formula	space group	functional	slope of E<sub>g</sub> versus pressure [meV/GPa]	calculated derivative of the band gap with respect to ln V [eV]	calculated change in the smallest direct energy gap per unit volumetric strain [eV]	bulk modulus (K) [GPa]
orthorhombic LiSrBS<sub>3</sub>	Pnma	DFT-r2SCAN	-20.9	0.79	0.59	37.9